{"compound": "low-density amorphous structure of InGaZnO₄ at 5.53 grams per cubic centimetre", "system": "O atom (bonded to 1 In, 2 Ga and 1 Zn; 3.66 Å from the defect) at interstitial H (charge -1; as H on metal; nearest metals Zn at 1.6 Å, Zn at 2.0 Å, Zn at 2.6 Å, Ga at 3.1 Å and Ga at 3.2 Å)", "method": "r²SCAN", "remark": "such values missed their lab check; a learned potential made the glass; usually not the lowest form at this charge; the sign means little, as η is near 1", "electric quadrupole coupling constant C_Q of the O-17 nucleus [MHz]": -2.94, "electric field gradient asymmetry parameter": 0.90}
{"compound": "a-Ga-Zn-O (cation ratio Ga:Zn = 1:1)", "system": "O atom (bonded to 2 Ga and 1 Zn; 3.32 Å from the defect) at an O vacancy (charge 0; the missing O was bonded to 1 Ga and 3 Zn; nearest metals Zn at 1.5 Å, Ga at 1.7 Å, Zn at 1.8 Å, Zn at 2.5 Å and Ga at 3.3 Å)", "method": "HSE06 on r²SCAN geometries", "remark": "such values missed their lab check; a learned potential made the glass; the sign means little, as η is near 1", "electric quadrupole coupling constant C_Q of the O-17 nucleus [MHz]": -4.79}